Formula & Symmetry & Functional & Heat of formation [eV per atom] & observed \\
\hline
SrTa$_2$N$_4$ & Cmcm, no. 63 & r2SCAN & -1.31 & - \\
Pd$_2$IrTe$_4$ & P2/m, no. 10 & r2SCAN+rVV10 & -0.30 & - \\
Rb$_2$Na$_2$Li$_2$Te$_5$ & Imm2, no. 44 & r2SCAN & -0.98 & - \\
Cs$_3$VTe$_2$S$_2$ & Fmm2, no. 42 & r2SCAN+rVV10 & -1.17 & - \\
Li2PbBi & Fm-3m & r2SCAN+rVV10 & -0.36 & - \\
Sr$_2$GeTe & Cmcm, no. 63 & r2SCAN & -1.33 & - \\
Na$_2$(NO$_3$)(OH) & Cm, no. 8 & r2SCAN+rVV10 & -1.18 & - \\
Na$_2$LuInO$_4$ & C2/m, no. 12 & r2SCAN+rVV10 & -2.50 & - \\
AgPbMgF5 & C2/c & r2SCAN & -2.69 & - \\
Li$_3$Cd$_2$InS$_4$ & P$\bar{3}$m1, no. 164 & HSE06 & -0.91 & - \\
BiTaOF$_6$ & P2$_1$, no. 4 & r2SCAN & -3.03 & - \\
NbTe$_2$ & C2/m, no. 12 & vdW-DF3-opt2 & -0.44 & - \\
MnNiCuGe$_2$ & Pmma, no. 51 & r2SCAN & -0.12 & - \\
LiPdCu & Cmmm, no. 65 & r2SCAN & -0.25 & - \\
RhIrO$_4$ & Pmn2$_1$, no. 31 & r2SCAN & -0.97 & - \\
Y4Pt3 & P4/mmm & r2SCAN & -1.10 & - \\
Mn3AuZn & I4mm & r2SCAN & -0.21 & - \\
RbHS & P4/nmm & r2SCAN+rVV10 & -0.90 & RbHS (R-3m): formation enthalpy -0.902 eV/atom (298 K) \\
corundum-type In$_2$O$_3$ & - & r2SCAN & -1.83 & formation enthalpy -925.92 kJ/mol (α, 298 K) \\
BaMn$_2$As$_2$ & I4/mmm, no. 139 & r2SCAN & -0.99 & - \\
LaMnCuGe$_2$ & P4/nmm, no. 129 & r2SCAN & -0.62 & - \\
BiRhO & P4/nmm, no. 129 & PBE & -0.23 & - \\
Na$_3$Br$_3$(ClO$_2$)$_2$ & C2/m, no. 12 & r2SCAN & -0.73 & - \\
Na$_3$NbO$_4$ & C2, no. 5 & r2SCAN & -2.37 & - \\